At the PBEsol ΔSCF on r²SCAN+rVV10 geometries level, a C atom (in C12H31MoN4; bonded to 3 H and N; C-N 1.47 Å) of reacted Mo(NtBu)2(NMe2)2 (turned into C12H31MoN4 (with H from the slab, on O)) on non-crystalline Al2O3 carrying 7.2 OH per nm² of surface (θ = 0.45 nm⁻²) (remark: its lab check passed, but had no case like this; one small patch, and a learned potential made the glass; the surface is metastable, as it has a lower form; other products may be lower) shows a core-level C 1s binding energy (from the vacuum level of the adsorbate-free surface, calibrated to one measured line) of 291.43 eV. According to r²SCAN+rVV10, the reaction O-SiMe(OMe)2* + O3 → O-Si(OMe)2(OOOMe)* (oxidant's insertion; following O-H* + SiMe(OMe)3 → O-SiMe(OMe)2* + MeOH; the grafted Si is bonded to one O of the surface) on α-cristobalite SiO2(101) with 4.9 single silanols per nm² (1.63 nm² cell) (remark: not checked against measurements; other bonds change too) has a reaction energy (from the separated reactants to the product) of -2.85 eV. According to harmonic transition-state theory on rev-vdW-DF2, HCOOH* → CHOH* + O* on Rh(111) at an hfac precoverage of 1.3 nm⁻² (1.57 nm² cell, hfac: hexafluoroacetylacetonate) (remark: this method missed its lab check on clean surfaces' barriers; the barrier may be too high, as the path starts above the reactants' lowest state) has a log10 of the forward rate constant in s⁻¹ (200 °C) of 1.6, a log10 of the forward rate constant in s⁻¹ (300 °C) of 3.5, a log10 of the forward rate constant in s⁻¹ (400 °C) of 4.8 and a log10 of the backward rate constant in s⁻¹ (300 °C, per site at unit coverages) of 5.5. According to r²SCAN on r²SCAN+rVV10 geometries, a surface O atom (bonded to 2 Hf, and to Mo of the adsorbate; accepting an H bond from O; 0.4 Å below the adsorbate-free surface's top heavy atom) beside intact adsorbed MoO2Cl2 on aminated monoclinic HfO2(001), with 3.8 bridging NH2 and 3.8 bridging OH per nm² (coverage 0.95 per nm²) (remark: the surface is metastable, as it has a lower form) has a Bader charge of O (ground state) of -1.24 e and a Bader charge of O (with the core hole, counting its charge) of -0.79 e. At the r²SCAN+rVV10 level, Pca21-phase HfO2 doped with 3.12% La and 3.12% Y (cation-site basis) and containing 1.56% compensating O vacancies (O-site basis) (zero stress, single Hf30LaYO63 SQS, single domain, axis 1 ∥ long axis, axis 3 ∥ P (fluorite reference)) shows a clamped-ion piezoelectric constant e33 of 0.58 C/m², an internal-strain part of the piezoelectric constant e33 of -2.06 C/m² and a clamped-ion elastic constant C33 of 437 GPa. At the r²SCAN+rVV10 on rescaled r²SCAN geometries level, phosphorus diffusing interstitially in iridium monosilicide (IrSi) in Pnma (at the energy minimum P displaces one Si atom and sits on its lattice site) (remark: not checked against measurements; the lowest interstitial has a host atom off its site, which may take a high barrier to reach; in the undisturbed crystal it would dissolve less, bind to vacancies more strongly and perhaps move faster; one hop wasn't confirmed by a DFT saddle, so a barrier may be higher) shows a migration barrier for diffusion along [010] (without zero-point energy) of 1.34 eV and a migration barrier for diffusion along [010] (with zero-point energy from r2SCAN) of 1.32 eV. At the optB88-vdW//rev-vdW-DF2 level, CoH(PF3)2* dissociation into CoH(PF3)* and PF3* on the Co/Si-terminated CoSi2(110) surface (remark: the same calculation in rev-vdW-DF2 missed its lab check) shows an activation barrier from the adsorbed reactant of 0.74 eV. According to r²SCAN+rVV10, the etch step *NH + HF(g) → F (on 1 Ti) + *NH-H (HF splitting its H-F bond) on TiN(111), with a full layer of NH in the places of the next N (0.93 nm² surface cell) (remark: not checked against measurements; a surface atom is also pulled from its site) has a reaction energy (from the separated reactants to the product) of -0.45 eV. According to transition-state theory with Eckart tunneling on PW6B95-D3(BJ)//ωB97X-D3(BJ), the ligand-exchange pathway from TaH2(CH3O)3 + AlH3 to TaH3(CH3O)2 + AlH2(CH3O) in the gas phase (remark: not checked against measurements; in ωB97M-V at 300 °C it's limited by collisions, so only an upper bound; overstated, as the saddle lies below the reactants; the pair may be trapped as a complex) has a log10 of the rate constant in cm³ molecule⁻¹ s⁻¹ (100 °C, high-pressure limit) of -9.5, a log10 of the rate constant in cm³ molecule⁻¹ s⁻¹ (200 °C, high-pressure limit) of -9.4, a log10 of the rate constant in cm³ molecule⁻¹ s⁻¹ (300 °C, high-pressure limit) of -9.4 and a log10 of the rate constant in cm³ molecule⁻¹ s⁻¹ (400 °C, high-pressure limit) of -9.3. At the HSE06 ΔSCF on r²SCAN+rVV10 geometries level, an Al atom (bonded to 3 C, and to 2 Ge of the surface) of intact adsorbed AlMe3 on unpassivated germanium (100) in the p(2×2) tilted-dimer structure (θ = 0.78 nm⁻²) (remark: its lab check passed, but had no case like this; its calibration, in a metal, may not carry over; at best metastable, as a reacted form is lower) shows a core-level Al 2p3/2 binding energy (from the vacuum level of the adsorbate-free surface, calibrated to one measured line) of 78.36 eV. According to HSE06 ΔSCF on r²SCAN+rVV10 geometries, a Pt atom (bonded to 5 C, and to N of the surface) of intact adsorbed Pt(MeCp)Me3 on bare β-Si3N4(0001) (coverage 0.67 per nm²) (remark: its lab check passed, but had no case like this; the surface is metastable, as it has a lower form; partly dissociated, with a bond stretched by over 18%; its calibration, in a metal, may not carry over; at best metastable, as a reacted form is lower; less sure for a transition metal in a compound) has a core-level Pt 4f7/2 binding energy (from the vacuum level of the adsorbate-free surface, calibrated to one measured line) of 79.68 eV. According to r²SCAN+rVV10//rev-vdW-DF2, the reaction Ir(CH2CHCHCH2)(Cp)* + O* → Ir(CH2CHCHCH)(Cp)* + OH* on Ir(100) (remark: this method puts whole depositions too far uphill) has a reaction energy (each species adsorbed separately) of -4.12 eV. According to rev-vdW-DF2, the reaction SiF3N(CH3)2* → N(CH3)2* + SiF3* on Ni/Si-terminated NiSi(010) (axes b < a < c) (remark: this method missed its lab check) has an activation barrier from the adsorbed reactant of 0.20 eV and an energy of the transition state relative to the gas-phase reactant of -0.36 eV. At the TASK on r²SCAN+rVV10 geometries level, V-substituted 2H-WS2 (P63/mmc, 3.12% of W replaced, N_V = 5.7×10²⁰ cm⁻³) (bulk layered structure, periodically repeated neutral impurities, r2SCAN+rVV10 lattice of the pure host, spin-orbit coupling not included) (remark: not checked against measurements) shows a Fermi level below the valence band edge (undoped host with as many holes in jellium) of 0.371 eV. At the r²SCAN+rVV10//rev-vdW-DF2 level, the reaction CO* → C* + O* on Si-terminated NbSi2(10-12) precovered with 11.7 O per nm² (surface cell area 1.53 nm²) (remark: the same calculation in rev-vdW-DF2 missed its lab check on clean surfaces' barriers; the surface itself rearranges; the layer has a lower arrangement that the search missed; may include a further rebuilding of the surface) shows a reverse activation barrier from the separately adsorbed products of 1.31 eV. According to r²SCAN+rVV10, a single He atom on free-standing single-layer 1H-MoSe2 with a monovacancy in the upper Se plane (remark: r2SCAN+rVV10 missed its lab check on the few such cases measured) has an energy relative to the free gas (at the transition state for passing through) of 4.58 eV, an adsorption energy (in its physisorption well on the upper side, negative if bound) of -0.020 eV and a barrier to pass through the sheet from its physisorption well on the upper side of 4.60 eV. According to ωB97M-V//ωB97X-D3(BJ), gaseous CoOCl2 has a ground-state spin multiplicity of 4. At the ωB97M-V/SMD//B3LYP-D4 level, TS2 of the HF-mediated Si-O bond breaking in aqueous Si(CH3)(OH)2-OSiH3, a low-k organosilicate glass cluster (2 further explicit waters, etchant at 1 mol/L, associative path; at this point: 2 H transfers) shows a Si-O Wiberg bond order (bond to the leaving group) of 0.48, an intrinsic atomic orbital charge on the central Si of 1.82 e and an intrinsic atomic orbital charge on the leaving O of -1.00 e. At the r2SCAN level, interstitial Ru in 4H-SiC in P63mc (net spin 1 μB at charge +1 and 0 μB at charge 0, in a metastable form at charge 0) (remark: one charge is never the lowest (negative U); a lower electronic state was found; the carrier changes its orbital on the way; such barriers missed their lab check, and real ones can be far lower) shows a Marcus capture barrier (electron capture at charge +1) of 0.01 eV, a classical capture barrier from the configuration-coordinate curves (hole capture at charge 0) of 1.59 eV and a Marcus capture barrier (hole capture at charge 0) of 1.05 eV. At the r²SCAN+rVV10 level, O/TiC(100) (single adatom, bare surface) (remark: this method missed its lab check on barriers) shows a hopping diffusion barrier in the easiest direction of 1.448 eV. At the LAK with a full core hole on r²SCAN geometries level, an O atom (of a hydroxyl; neighbours Zn at 2.00 Å (which has 4 O), In at 2.26 Å (5 O), In at 2.40 Å (5 O); H at 0.983 Å; 0.98 Å from the defect) at interstitial H (charge +1; as a hydroxyl; nearest metals Zn at 2.6 Å, In at 2.7 Å, In at 3.0 Å, In at 3.0 Å and In at 3.0 Å) in amorphous In-Ga-Zn oxide (In:Ga:Zn = 2:1:1) (remark: such values missed their lab check; a learned potential made the glass; includes a lasting rearrangement of the glass) shows a shift of the onset of the O K-edge absorption (relative to the same atom without the defect) of 1.88 eV and a shift of the centroid of the O K-edge absorption (relative to the same atom without the defect) of 1.18 eV. At the HISS level, interstitial H in amorphous In-Zn oxide (In:Zn = 2:1) (168-atom sample no. 7, Fermi level at the conduction band minimum, against ½H2) (remark: a learned potential made the glass; the activation energy is too high, to judge by measurements) shows a lowest formation energy plus long-range migration barrier (charge +1) of 0.17 eV. According to collision theory for hard spheres 5 Å across, the gas-phase abstraction reaction of Cl atoms with Nb(CH3O)5 to give Nb(CH3O)4(HCHO) and HCl (remark: not checked against measurements; no saddle was found, and the real rate may be far lower) has a log10 of an upper bound on the rate constant in cm³ molecule⁻¹ s⁻¹ (100 °C, high-pressure limit) of -9.4, a log10 of an upper bound on the rate constant in cm³ molecule⁻¹ s⁻¹ (200 °C, high-pressure limit) of -9.4, a log10 of an upper bound on the rate constant in cm³ molecule⁻¹ s⁻¹ (300 °C, high-pressure limit) of -9.3 and a log10 of an upper bound on the rate constant in cm³ molecule⁻¹ s⁻¹ (400 °C, high-pressure limit) of -9.3. At the HISS level, a Si dangling bond (backed by three Si) with P in place of the Si near the interface of nitrided SiO2 on Si(001) (distance from interface 1 into the Si: 1.4 Å) (remark: one site in one model; not checked against measurements) shows a passivation reaction energy (negative if exothermic) exchanging atoms with black P and Si (Fermi level at mid-gap of Si) of -1.51 eV.